DFT results

[DD-r2SCAN] β-trisilicon tetranitride, Ag dopant on a Si site (Ag_{Si}), net spin 1 μB at charge -2 and 0 μB at charge -3 (remark: such barriers missed their lab check, and real ones can be far lower): activation barrier for capture of an electron at charge -2, Marcus model = 2.39 eV
[HISS] 4H-carborundum, missing C atom paired with a missing C atom (v_{C}–v_{C}), on the quasi-cubic site of C and the quasi-cubic site of C, net spin 1 μB at charge +1 and 0 μB at charge 0 (remark: such barriers missed their lab check, and real ones can be far lower): activation barrier for capture of an electron at charge +1, Marcus model = 0.53 eV, Marcus barrier height for hole trapping at the defect with charge 0 = 0.93 eV
[HISS] alpha-gallium(III) nitride, Sn dopant on a Ga site paired with a missing Ga atom (Sn_{Ga}–v_{Ga}), net spin 3 μB at charge +1 and 2 μB at charge 0 (remark: the spin is unsure; such barriers missed their lab check, and real ones can be far lower): activation barrier for capture of an electron at charge +1, Marcus model = 1.32 eV, Marcus barrier height for hole trapping at the defect with charge 0 = 0.12 eV
[DD-r2SCAN] monoclinic hafnium dioxide, Os dopant on a Hf site (Os_{Hf}), net spin 0 μB at charge -2 and 1 μB at charge -3 (remark: a lower electronic state was found; one charge is never the lowest (negative U); one vibration describes it poorly; the host also self-traps holes; from an extrapolated curve; such barriers missed their lab check, and real ones can be far lower): Marcus barrier height for hole trapping at the defect with charge -3 = 0.76 eV
[DD-r2SCAN] corundum (aluminium oxide), S dopant on an O site (S_{O}), net spin 1 μB at charge +3 and 0 μB at charge +2, in a metastable form at charge +2 (remark: it has rearranged away from the named sites; one charge is never the lowest (negative U); one vibration describes it poorly; the carrier changes its orbital on the way; such barriers missed their lab check, and real ones can be far lower): activation barrier for capture of an electron at charge +3, Marcus model = 2.37 eV
[HISS] zinc blende SiGe (F-43m, No. 216), Ga dopant on a Si site paired with a missing Si atom (Ga_{Si}–v_{Si}), an ordered alloy, net spin 1 μB at charge 0 and 0 μB at charge -1 (remark: the same atoms are lower as another defect; the spin is unsure; may be a broken-symmetry spin state; other motions may carry the capture; one vibration describes it poorly; such barriers missed their lab check, and real ones can be far lower): Marcus barrier height for hole trapping at the defect with charge -1 = 0.06 eV
[DD-r2SCAN] alpha-quartz SiO2 (P3221), interstitial O, net spin 1 μB at charge -1 and 0 μB at charge -2, in a metastable form at charge -2 (remark: other motions may carry the capture; one vibration describes it poorly; such barriers missed their lab check, and real ones can be far lower): activation barrier for capture of an electron at charge -1, Marcus model = 0.41 eV
[DFT-HSE06] monoclinic ZrO2 (P21/c), Os on Zr's site, net spin 2 μB at charge +2 and 3 μB at charge +1 (remark: a lower electronic state was found; the carrier changes its orbital on the way; such barriers missed their lab check, and real ones can be far lower): activation barrier for capture of an electron at charge +2, Marcus model = 1.00 eV
[DFT-HSE06] diamond-cubic germanium, substitutional Se (Se_{Ge}), net spin 0 μB at charge +2 and 1 μB at charge +1 (remark: such barriers missed their lab check, and real ones can be far lower): activation barrier for capture of an electron at charge +2, Marcus model = 2.21 eV, classical hole-capture energy barrier from the crossing of the configuration-coordinate curves, initial charge +1 = 0.70 eV, Marcus barrier height for hole trapping at the defect with charge +1 = 0.78 eV
[DFT-r2SCAN] β-Ga2O3 (C2/m), Te on O's site, on the O site with 3 Ga neighbours at a mean 1.91 Å, net spin 1 μB at charge +5 and 0 μB at charge +4 (remark: it has rearranged away from the named sites; one charge is never the lowest (negative U); the same atoms are lower as another defect; an unsure charge correction; such barriers missed their lab check, and real ones can be far lower): activation barrier for capture of an electron at charge +5, Marcus model = 0.54 eV
[DFT-r2SCAN] diamond cubic Si (Fd-3m), As on Si's site next to a vacancy of Si, net spin 1 μB at charge 0 and 0 μB at charge -1 (remark: the spin is unsure; a lower electronic state was found; other motions may carry the capture; the carrier moves to other atoms on the way, and a lower barrier may exist; such barriers missed their lab check, and real ones can be far lower): Marcus barrier height for hole trapping at the defect with charge -1 = 0.13 eV
[HISS] diamond (carbon), substitutional Fe (Fe_{C}), net spin 0 μB at charge 0 and 1 μB at charge -1 (remark: such barriers missed their lab check, and real ones can be far lower): activation barrier for capture of an electron at charge 0, Marcus model = 1.96 eV
[DFT-r2SCAN] bixbyite In2O3 (Ia-3), interstitial O, net spin 1 μB at charge +1 and 0 μB at charge 0 (remark: from an extrapolated curve; such barriers missed their lab check, and real ones can be far lower): activation barrier for capture of an electron at charge +1, Marcus model = 0.04 eV
[DD-r2SCAN] monoclinic hafnium zirconate (Pc, No. 7), missing Zr atom (v_{Zr}), net spin 1 μB at charge -1 and 0 μB at charge -2 (remark: the host also self-traps holes; such barriers missed their lab check, and real ones can be far lower): Marcus barrier height for hole trapping at the defect with charge -2 = 0.06 eV
[DD-r2SCAN] 2H-aluminium nitride, Y dopant on an Al site paired with a missing Al atom (Y_{Al}–v_{Al}), net spin 2 μB at charge -1 and 1 μB at charge -2, in a metastable form at charge -1 (remark: the carrier changes its orbital on the way; such barriers missed their lab check, and real ones can be far lower): Marcus barrier height for hole trapping at the defect with charge -2 = 1.10 eV
[DFT-HSE06] hexagonal lanthanum(III) oxide, missing La atom (v_{La}), net spin 0 μB at charge -1 and 1 μB at charge -2, in a metastable form at charge -2 (remark: a lower electronic state was found; one charge is never the lowest (negative U); the carrier changes its orbital on the way; one vibration describes it poorly; such barriers missed their lab check, and real ones can be far lower): activation barrier for capture of an electron at charge -1, Marcus model = 0.00 eV